Calculated properties

ZB indium(III) phosphide, Be_{In}–Si_{In} complex, Cs-symmetric defect, net charge 0 by HSE06 at r2SCAN's lattice (remark: further local modes may be missing; the cell may be too small) -> mean distance from Be to 3 P neighbours (for the defect's Be, 64-site cell, one k-point) 2.265 Å, mean distance from Si to 4 P neighbours (for the defect's Si, 64-site cell, one k-point) 2.327 Å